Calculated properties

| Formula | Space group | Case | Functional | Remark | Result |
|---|---|---|---|---|---|
| PbZn5Se6 | P3m1 | on the lattice of PbZn5S6 | r²SCAN | - | orientationally averaged effective hole mass (harmonic average) 0.480 m_e |
| C₂H₈MgN₂O₄Se₂ | P2₁/c | at 8 GPa | rVV10 | doubtful | orientationally averaged effective hole mass (harmonic average) 5.826 m_e |
| Sn₄PdNiOs₂Ta₄ | I4̄ | - | r²SCAN | doubtful | orientationally averaged effective hole mass (harmonic average) 0.461 m_e |
| Zr₂SrBaO₆ | Imm2 | - | rSCAN | doubtful | orientationally averaged effective hole mass (harmonic average) 2.392 m_e |
| Mg₂SrO₃ | Immm | - | r²SCAN | - | orientationally averaged effective hole mass (harmonic average) 0.922 m_e |
| ordered Sc₀.₂Al₀.₈N | Immm | -3.6% biaxial strain in the (001) plane | MGGAC | - | orientationally averaged effective hole mass (harmonic average) 0.570 m_e; median ħω of optical transitions 10.26 eV |
| γ-TeO2 | P212121 | +2% uniaxial strain along [001], other dimensions held | SG4 | - | orientationally averaged effective hole mass (harmonic average) 3.511 m_e; median ħω of optical transitions 5.992 eV; energy difference ΔE with respect to the unstrained lattice 0.472 meV atom⁻¹; uniaxial tensile stress (negative in compression) 0.820 GPa |
| ZnPbMg₂S₄ | Pm | - | r²SCAN | - | orientationally averaged effective hole mass (harmonic average) 0.571 m_e; median ħω of optical transitions 5.839 eV |
| CaSbO₃ | R3̄ | on the lattice of CaBiO3 | r²SCAN+D3(BJ) | doubtful | orientationally averaged effective hole mass (harmonic average) 1.379 m_e |
| CuS₂O₇ | P1̄ | - | PBEsol | doubtful | orientationally averaged effective hole mass (harmonic average) 4.459 m_e |
| ordered Sn₀.₁₂₅Ge₀.₁₂₅Si₀.₇₅ | I4̄ | +2.4% biaxial strain in the (100) plane | r²SCAN-L | - | orientationally averaged effective hole mass (harmonic average) 0.175 m_e |
| AsFI2 | Cm | - | mTASK | doubtful | orientationally averaged effective hole mass (harmonic average) 0.504 m_e |